{"formula": "strontium nitrate (Sr(NO3)2)", "sg": "Pa-3, no. 205", "xc": "DD-RSH-CAM with spin-orbit coupling", "computed bandgap [eV]": 9.26}